Simulation summary

baddeleyite-type hafnia, Ti–Zr defect pair (Ti_Hf–Zr_Hf), charge -2, spin 1, about C1 symmetry, nucleus: O with 3 Hf at 2.10 to 2.19 Å and 1 Ti at 2.25 Å, 2.25 Å from the atom with the most spin / DD-PBE0 on HSE06 geometries (remark: the sign means little, as η is near 1) / ¹⁷O NQCC: -0.64 MHz
sapphire (aluminum oxide), C–Ga defect pair (C_O–Ga_Al), charge +1, spin 1/2, about C1 symmetry, nucleus: O with 4 Al at 1.83 to 1.99 Å, 2.74 Å from the atom with the most spin / r2SCAN on HSE06 geometries (remark: this charge is never the stable one) / ¹⁷O NQCC: 2.38 MHz / net unpaired spin inside the atomic Voronoi polyhedron: 0.025 electrons